Simulation summary

compound	space group	case	theory	surface energy [J/m²]
Na3CaTbMo4O16	P-1	(1-10) surface	r²SCAN	0.5
TaKO3(310) surface	Pm-3m, #221	-	r2SCAN+rVV10	1.3